DFT results

r2SCAN run on NiAl in Pm-3m, in compression along [111], other stresses relaxed (remark: past the first instability in r2SCAN) finished: shortest Ni–Al bond length at peak stress among bonds present in the unstrained crystal = 1.73 Å, d_max(Ni–Al) at peak stress over pairs that are neighbors at zero strain = 2.58 Å, shortest Ni–Ni bond length at peak stress among bonds present in the unstrained crystal = 2.76 Å, longest Ni–Ni bond length at peak stress (bonds as defined in the unstrained crystal) = 2.76 Å, shortest Al–Al bond length at peak stress among bonds present in the unstrained crystal = 2.76 Å, longest Al–Al bond length at peak stress (bonds as defined in the unstrained crystal) = 2.76 Å